Formula & System & Theory & Remark & Result \\
\hline
Si(100)-(2×1), with one Cl on each dimer atom, then modified (Cl replaced by F: 1.7 per nm²) & recoil ejection of F from the surface, kick along the outward normal to the F atom, which has 1 F-Si bond to the surface and lies 0.44 Å below the highest atom, 1.18 nm² cell at 0 K & DFT-r2SCAN & this method missed its lab check on differences between elements' cohesive energies & vertical dissociation energy for removing a neutral fluorine atom at fixed geometry 5.75 eV \\
Si0.5Ge0.5(100)-(2×1), with one H on each dimer atom & recoil ejection of GeH from the surface, kick along the outward normal to the group GeH as a whole, which has 1 Ge-Ge and 2 Ge-Si bonds to the surface and whose Ge lies 1.46 Å below the highest atom, 1.22 nm² cell at 0 K & DFT-r2SCAN & not checked against measurements & energy to remove a neutral GeH fragment to infinity without any relaxation 6.24 eV \\
alpha-cristobalite SiO$_{2}$ (101) (fluorine coverage: 4.9 atoms/nm²) & recoil ejection of O from the surface, kick 25° from the outward normal at a random open azimuth to the O atom, which has 2 O-Si bonds to the surface and lies 1.42 Å below the highest atom, 1.63 nm² cell at 0 K & DFT-r2SCAN & not checked against measurements & vertical dissociation energy for removing a neutral oxygen atom at fixed geometry 9.50 eV \\
rearranged form of bare β-Si3N4(0001) & recoil ejection of N from the surface, kick along the outward normal to the N atom, which has 3 N-Si bonds to the surface and lies 0.46 Å below the highest atom, 1.50 nm² cell at 0 K & r2SCAN+rVV10 on r2SCAN geometries & not checked against measurements & vertical dissociation energy for removing a neutral nitrogen atom at fixed geometry 9.41 eV \\